DFT results

Within ωB97X-D3(BJ), the gas-phase ligand exchange GeCl(CH3)3 + Al(CH3)3 → Ge(CH3)4 + Al(CH3)2Cl is found to have a Ge–Cl interatomic distance for the bond that reacts in the first reactant of 2.18 Å, a Ge–Cl Mayer bond order in the first reactant (reacting bond) of 0.95, a Hirshfeld atomic charge on germanium in reactant 1 of 0.42 e, an Al–C interatomic distance for the bond undergoing reaction in the second reactant of 1.96 Å, a MBO(Al–C) for the reacting bond in the second reactant of 1.05 and a Hirshfeld charge of the aluminum atom in the second reactant of 0.59 e.

Within ωB97X-D3(BJ), the gas-phase protonolysis TS for GeCl4 + CH3CH(CH3)OH → GeCl3OCH(CH3)2 + HCl (singlet reaction channel) is found to have a breaking Ge–Cl bond length of 2.76 Å, a breaking-bond Ge-Cl MBO of 0.40, a breaking H–O bond length of 1.13 Å, a breaking-bond H-O MBO of 0.53, a r(Ge–O) for the bond being formed of 1.85 Å and a Mayer bond order of the forming Ge-O bond of 0.77.